AM05 gives InGaSbAs (R3m) an electronic density of states near the Fermi level (within about 0.2 eV) of 0.055 states/eV per atom. DFT (LDA) gives L12 MgAg3 (biaxially strained by +1.5% in the (001) plane, cell otherwise fixed) an electronic density of states near the Fermi level (within about 0.2 eV) of 0.290 states/eV per atom and a mean Fermi speed of 12.47 10⁵ m/s. DFT-PBEsol gives Ti2CuAl (P4/mmm) (biaxially strained by +1% in the (001) plane, cell otherwise fixed) an electronic density of states near the Fermi level (within about 0.2 eV) of 0.996 states/eV per atom. DFT-r2SCAN predicts that Al (Fm-3m) has an electronic density of states near the Fermi level (within about 0.2 eV) of 0.366 states/eV per atom and a mean Fermi speed of 14.92 10⁵ m/s. DFT (LDA) gives NbW2Ge3Si3 (I4mm) an electronic density of states near the Fermi level (within about 0.2 eV) of 0.257 states/eV per atom. DFT-r2SCAN gives NiHg4 (Im-3m) (at 4.5 GPa) (remark: doubtful) an electronic density of states near the Fermi level (within about 0.2 eV) of 0.237 states/eV per atom. RPBE gives Sn2SeTe3 (Pm) (on the lattice of Pt2SeTe3) an electronic density of states near the Fermi level (within about 0.2 eV) of 0.451 states/eV per atom. DFT-r2SCAN predicts that PdPb2 (I4/mcm) (biaxial ε∥ = +0.5%, (001) plane) has an electronic density of states near the Fermi level (within about 0.2 eV) of 0.481 states/eV per atom, a strain-induced change in total energy of 0.376 meV/atom and a direction-averaged in-plane stress σip (positive for tension) of 0.544 GPa. vdW-DF predicts that TiCuSb (P63/mmc) has an electronic density of states near the Fermi level (within about 0.2 eV) of 1.194 states/eV per atom. DFT-PBEsol gives ZrSnSe4 (P-4m2) an electronic density of states near the Fermi level (within about 0.2 eV) of 0.208 states/eV per atom. PBE+D3 predicts that SrIn2Al2 (Imm2) has an electronic density of states near the Fermi level (within about 0.2 eV) of 0.246 states/eV per atom. DFT-PBE predicts that Sr2Zr2P3Cl3 (Amm2) (at 2 GPa) has an electronic density of states near the Fermi level (within about 0.2 eV) of 0.101 states/eV per atom. rVV10 predicts that WTiO4 (Cmmm) (+4.5% shear, axes [010] and [100]) has an electronic density of states near the Fermi level (within about 0.2 eV) of 0.595 states/eV per atom. DFT-r2SCAN predicts that Nb2GeSn (P-6m2) has an electronic density of states near the Fermi level (within about 0.2 eV) of 0.725 states/eV per atom. DFT (LDA) gives NiAs-type PtSb an electronic density of states near the Fermi level (within about 0.2 eV) of 0.482 states/eV per atom and a mean Fermi speed of 7.397 10⁵ m/s. vdW-DF-cx gives CoPd2Ni3 (Amm2) (biaxially strained by -3.6% in the (001) plane, cell otherwise fixed) an electronic density of states near the Fermi level (within about 0.2 eV) of 1.284 states/eV per atom, a degree of spin polarisation around EF of -74.32 % and a maximum site-projected spin moment of 1.774 μ_B.